Computed values

O-adsorbed Au(111) (θ = 10.3 O/nm², initially adsorbate-free surface) (A = 0.87 nm² per surface cell) was studied in rev-vdW-DF2//r2SCAN+rVV10 (remark: a rebuilt layer, which a real surface needn't reach; r2SCAN+rVV10 missed its lab check on level shifts), where its surface work function equals 5.98 eV and its Φ(modified) − Φ(unmodified) equals 0.54 eV.
Within PBEsol on rescaled r2SCAN geometries, a freestanding 2.95-nm-thick (10-11)-oriented thin film of rhenium (Re) (P63/mmc) (28 atomic layers, Re termination top and bottom, bulk-truncated d12 = 0.35 Å) (remark: this method missed its lab check on elements' work functions) is found to have a Φ of 5.06 eV.
Within RPBE on rescaled r2SCAN geometries, a freestanding 0.69-nm-thick (111)-oriented thin film of gold dialuminide (AuAl2) (Fm-3m) (atomic layers: 6, termination: Al on Au (both surfaces), as-cut outer layer spacing: 0.87 Å) (remark: this method missed its lab check on elements' work functions) is found to have a Φ of 4.21 eV.
Within r2SCAN+rVV10, I-adsorbed Ir(100) (θ = 13.6 I/nm², initially adsorbate-free surface) (A = 1.18 nm² per surface cell) (remark: a rebuilt layer, which a real surface needn't reach; this method missed its lab check on level shifts) is found to have a surface work function of 5.81 eV and a Φ(modified) − Φ(unmodified) of 0.08 eV.
Within r2SCAN+rVV10, H-adsorbed Rh(100) (θ = 10.5 H/nm², initially adsorbate-free surface) (A = 1.15 nm² per surface cell) (remark: its electronic state is in doubt; r2SCAN+rVV10's magnetism here may be an artefact; this method missed its lab check on level shifts) is found to have a surface work function of 5.65 eV and a Φ(modified) − Φ(unmodified) of 0.44 eV.
Within RPBE on rescaled r2SCAN geometries, a freestanding 0.44-nm-thick (10-10)-oriented thin film of Al3Pd2 (P-3m1) (4 atomic layers, symmetric Al termination) (remark: this method missed its lab check on elements' work functions) is found to have a Φ of 4.18 eV.
Within rev-vdW-DF2//r2SCAN+rVV10, N-adsorbed Ru(10-10) (θ = 6.5 N/nm², initially adsorbate-free surface) (A = 0.92 nm² per surface cell) (remark: r2SCAN+rVV10 missed its lab check on level shifts; r2SCAN+rVV10's magnetism here may be an artefact) is found to have a surface work function of 5.80 eV and a Φ(modified) − Φ(unmodified) of 0.79 eV.
Si* on Al/Cu-terminated η2-CuAl(001) (b < c < a) (lateral cell area: 1.23 nm²) was studied in rev-vdW-DF2, where its work function for an areal density of 10.6 adsorbates per nm² equals 4.64 eV, its Δq_Bader per adsorbate (mean, negative for electron gain) at 10.6 nm⁻² equals -0.38 e, its work function for an areal density of 12.2 adsorbates per nm² equals 4.75 eV, its Δq_Bader per adsorbate (mean, negative for electron gain) at 12.2 nm⁻² equals -0.26 e, its work function for an areal density of 14.6 adsorbates per nm² equals 4.62 eV and its Δq_Bader per adsorbate (mean, negative for electron gain) at 14.6 nm⁻² equals -0.24 e.
A freestanding 1.27-nm-thick (110)-oriented thin film of titanium monoaluminide (TiAl) (P4/mmm) (9-atomic-layer film, symmetric Al termination, indexed in the four-atom cell setting) was studied in PBEsol on rescaled r2SCAN geometries (remark: this method missed its lab check on elements' work functions), where its Φ equals 4.17 eV.
A freestanding NW (wire axis ∥ [001], D = 0.59 nm) of ditungsten nitride (W2N) (I41/amd) (18 atoms/cell, cell formula W12N6) was studied in RPBE on rescaled r2SCAN geometries (remark: this method missed its lab check on elements' work functions; counted from a Fermi level inside its gap), where its Φ equals 3.62 eV.
N(CH3)2* on Al/Cu-terminated θ-CuAl2(101) (lateral cell area: 1.41 nm²) was studied in rev-vdW-DF2 (remark: the surface itself rearranges), where its work function for an areal density of 5.0 adsorbates per nm² equals 3.44 eV, its Δq_Bader per adsorbate (mean, negative for electron gain) at 5.0 nm⁻² equals -0.78 e, its work function for an areal density of 5.7 adsorbates per nm² equals 3.44 eV and its Δq_Bader per adsorbate (mean, negative for electron gain) at 5.7 nm⁻² equals -0.74 e.
initially bare Nb(110), after adsorbing 13.0 N per nm² (0.92 nm² cell) was studied in RPBE//r2SCAN+rVV10 (remark: a rebuilt layer, which a real surface needn't reach; r2SCAN+rVV10 missed its lab check on level shifts), where its surface work function equals 3.92 eV and its Φ(modified) − Φ(unmodified) equals -0.47 eV.
Within PBEsol on rescaled r2SCAN geometries, a freestanding NW (wire axis ∥ [0001], D = 0.46 nm) of tantalum heminitride (Ta2N) (P-3m1) (6 atoms/cell, cell formula Ta4N2) (remark: this method missed its lab check on elements' work functions) is found to have a Φ of 3.26 eV.
A freestanding NW (wire axis ∥ [10-10], D = 1.66 nm) of molybdenum monophosphide (MoP) (P-6m2) (84 atoms/cell, cell formula Mo42P42) was studied in RPBE on rescaled r2SCAN geometries (remark: this method missed its lab check on elements' work functions), where its Φ equals 4.22 eV.
Cp-covered Al-terminated Ni2Al3(10-11) (lateral cell area: 1.93 nm²) was studied in rev-vdW-DF2, where its work function for an areal density of 2.1 adsorbates per nm² equals 3.73 eV, its Δq_Bader per adsorbate (mean, negative for electron gain) at 2.1 nm⁻² equals -1.34 e, its work function for an areal density of 2.6 adsorbates per nm² equals 3.81 eV, its Δq_Bader per adsorbate (mean, negative for electron gain) at 2.6 nm⁻² equals -1.23 e, its work function for an areal density of 3.1 adsorbates per nm² equals 3.77 eV and its Δq_Bader per adsorbate (mean, negative for electron gain) at 3.1 nm⁻² equals -0.96 e.
Within PBEsol on rescaled r2SCAN geometries, a freestanding 1.75-nm-thick (0001)-oriented thin film of tantalum disilicide (TaSi2) (P6222) (thickness of 8 atomic planes) (remark: this method missed its lab check on elements' work functions) is found to have a Φ of 4.28 eV.
Within RPBE on rescaled r2SCAN geometries, a freestanding 1.83-nm-thick (100)-oriented thin film of ScAl2 (Fd-3m) (19 atomic layers, symmetric Al termination) (remark: this method missed its lab check on elements' work functions) is found to have a Φ of 4.17 eV.
A freestanding 0.87-nm-thick (111)-oriented thin film of titanium disilicide (TiSi2) (Fddd) (a < b < c setting, 14 atomic layers, Si-terminated on both faces with the cut 0.28 Å above the next Si layer, ordered F adlayer of 4.4 atoms/nm² on the top face) was studied in r2SCAN (remark: this method missed its lab check on elements' work functions), where its average work function of the top and bottom surfaces equals 5.15 eV.
the (110) face of W carrying half a monolayer of O adatoms in threefold hollows with 2×1 periodicity, following adsorptive uptake of 3.5 Cl per nm² (A = 1.13 nm² per surface cell) was studied in rev-vdW-DF2//r2SCAN+rVV10 (remark: r2SCAN+rVV10 missed its lab check on level shifts), where its surface work function equals 5.14 eV and its Φ(modified) − Φ(unmodified) equals -0.12 eV.
A free-standing 1.48 nm thick (0001) film of VSi2 (P6222) (7 atomic layers) was studied in RPBE on rescaled r2SCAN geometries (remark: this method missed its lab check on elements' work functions), where its Φ equals 3.98 eV.
A free-standing 0.83 nm thick (110) film of HfSi2 (Cmcm) (14 atomic layers, both faces Si-terminated and cut 0.38 Å above the next Si layer) was studied in PBEsol on rescaled r2SCAN geometries (remark: this method missed its lab check on elements' work functions), where its Φ equals 5.03 eV.
Within r2SCAN, a freestanding NW (wire axis ∥ [110], D = 2.29 nm) of metallic silver (Ag) (Fm-3m) (69 atoms in one repeat length) (remark: this method missed its lab check on elements' work functions) is found to have a Φ of 4.24 eV.
A freestanding NW (wire axis ∥ [100], D = 1.34 nm) of Al3Os2 (I4/mmm) (32 atoms/cell, cell formula Al19Os13) was studied in PBEsol on rescaled r2SCAN geometries (remark: this method missed its lab check on elements' work functions), where its Φ equals 4.39 eV.
Within r2SCAN on rescaled PBEsol geometries, a freestanding 1.73-nm-thick (100)-oriented thin film of nickel (Ni) (Fm-3m) (thickness of 10 atomic planes) (remark: this method missed its lab check on elements' work functions) is found to have a Φ of 4.96 eV.
Within r2SCAN, a freestanding 2.92-nm-thick (111)-oriented thin film of tantalum(III) nitride (TaN) (Fm-3m) (23 atomic layers, symmetric Ta termination) (remark: this method missed its lab check on elements' work functions) is found to have a Φ of 4.98 eV.
Within rev-vdW-DF2//r2SCAN+rVV10, the clean ZrN(100) surface after uptake of 9.5 I atoms/nm² (A = 0.84 nm² per surface cell) is found to have a surface work function of 4.69 eV and a Φ(modified) − Φ(unmodified) of 1.97 eV.
A freestanding NW (wire axis ∥ [100], D = 0.81 nm) of iridium monosilicide (IrSi) (Pnma) (20 atoms/cell, cell formula Ir10Si10) was studied in PBEsol on rescaled r2SCAN geometries (remark: this method missed its lab check on elements' work functions; partly reconstructed from the ideal cut; counted from a Fermi level inside its gap), where its Φ equals 4.86 eV.
Within RPBE on rescaled r2SCAN geometries, a freestanding 2.99-nm-thick (111)-oriented thin film of hafnium(III) nitride (HfN) (Fm-3m) (23 atomic layers, symmetric Hf termination) (remark: this method missed its lab check on elements' work functions) is found to have a Φ of 4.37 eV.
Within RPBE on rescaled r2SCAN geometries, a freestanding 2.99-nm-thick (10-10)-oriented thin film of Al3Pt2 (P-3m1) (25 atomic layers, symmetric Al termination) (remark: this method missed its lab check on elements' work functions) is found to have a Φ of 3.84 eV.
Within rev-vdW-DF2//r2SCAN+rVV10, I-adsorbed Al(100) (θ = 3.1 I/nm², initially adsorbate-free surface) (A = 1.27 nm² per surface cell) (remark: a rebuilt layer, which a real surface needn't reach; r2SCAN+rVV10 missed its lab check on level shifts) is found to have a surface work function of 4.92 eV and a Φ(modified) − Φ(unmodified) of 0.48 eV.